Mg3TeO6 (R3) was studied in hybrid DFT (HSE06), where its theoretical E_g^dir equals 5.15 eV and its theoretical energy gap including spin-orbit interaction equals 5.04 eV. Within DFT (r2SCAN), lithium titanium tungsten oxide (Li2TiWO6) (Pc) is found to have a volume per atom of 10.0 Å³ per atom. ordered Rb0.75Na0.25F (R-3m) was studied in DFT (r2SCAN), where its D_calc equals 3.78 g/cm3, its signed distance to the hull of all other phases (positive above) equals 53 meV/atom and its atomization energy per atom equals 3.69 eV/atom. intermetallic ThAu2 (P6/mmm) was studied in phonons alone in PBEsol, at 300 K, where its electron mean free path at 300 K equals 8.8 nm. Within DFT (r2SCAN), η-Zn2Mg (P6_3/mmc) is found to have a flat-surface absorptance averaged over the solar spectrum of 23 %, a plasmonic quality factor −ε_1/ε_2 at 250 nm of 3.19, a reflectance at 250 nm of 82 % and a visible light transmission (VLT) at 10 nm film thickness of 10 %. LiZnPS4 (I-4) was studied in r2SCAN+rVV10, where its D_calc equals 2.63 g/cm3 and its atomization energy per atom equals 3.52 eV/atom. Within Boltzmann equation in PET-MAD, on a structure that the potential relaxed and DFT didn't, lead platinum oxide (PbPtO3) (Cmcm) (temperature: 300) is found to have a directionally averaged lattice contribution to the thermal conductivity at 300 K (MLFF + BTE) of 17.25 W/m-K, a κ_ph at 300 K along the most thermally conductive direction, from the BTE using a machine learning potential (MLP) of 33.28 W/m-K, a Boltzmann-transport lattice thermal conductivity κ_l along the poorest-conducting direction at 300 K from a machine-learned force field of 4.53 W/m-K, a κ_L,max/κ_L,min at 300 K (MLIP, BTE) of 7.35, an average lattice thermal conductivity without isotope scattering at 300 K from the Boltzmann transport equation with a machine-learned interatomic potential of 17.37 W/m-K and an average phonon broadening relative to mode frequency at 300 K from the BTE with a machine-learning force field of 0.9 %. chernovite-(Y) (YAsO4) was studied in hybrid DFT (HSE06), where its net magnetization equals 0.00 Bohr magnetons per atom.